First-principles data

With r2SCAN meta-GGA, we obtain for Mo5 N3 W1 in P3m1 (+2% isotropic strain within the (0001) plane) an out-of-plane strain ε⊥ for the (0001) orientation of -1.638 %.

With r2SCAN meta-GGA, we obtain for C1 Ge1 Si6 in Cmm2 a ΔHf of 0.28 eV/atom.